Crystal & Space group & Method & Result \\
\hline
CaZn4Se4S & Imm2 & a calculation of effective masses (r2SCAN on HSE06's structure, without spin-orbit coupling) & ⟨m$_{h}$*⟩ 1.29 m_0; electron effective mass for density of states calculations 0.187 m_0; lightest principal electron mass 0.173 m_0; m*$_{e}$ along the heaviest axis 0.207 m_0; interband spacing to the next-higher band at the electron band edge 1.23 eV; hole density-of-states effective mass 3.292 m_0 \\
rhombohedral SrSnN$_{2}$ & R-3m, No. 166 & QSGW with the vertex & fundamental gap from vertex-corrected quasiparticle self-consistent GW 2.53 eV; E$_{g}$^dir (QSGW + vertex) 2.53 eV \\
MoP & P-6m2 & isotropic Eliashberg theory in PBEsol & superconducting critical temperature T$_{c}$ from the isotropic Eliashberg equations 0.0 K \\
Zr2Al4C5 & R-3m & DFT-r2SCAN & formation energy per atom -0.51 eV/atom \\
trigonal BaMg$_{2}$P$_{2}$ & P-3m1, No. 164 & DFT-r2SCAN & density 3.28 g/cm3; ΔE vs. competing phases -116 meV atom⁻¹; cohesive energy 3.58 eV/atom \\
tetragonal Na$_{2}$ZnSiSe$_{4}$ & I-42m, No. 121 & DFT-r2SCAN & cell volume per atom 22.7 A^3/atom \\
orthorhombic Tl$_{5}$TaO$_{5}$ & Cmc2$_{1}$, No. 36 & DFT-r2SCAN & electron effective mass for density of states calculations 0.91 m_0; lightest principal electron mass 0.81 m_0; m*$_{e}$ along the heaviest axis 1.03 m_0; interband spacing to the next-higher band at the electron band edge 0.63 eV; hole density-of-states effective mass 1.18 m_0; hole effective mass in the lightest direction 0.88 m_0 \\
Ba3B2C4N4 & C2/m & r2SCAN+rVV10 & net magnetization 0.00 μB per atom \\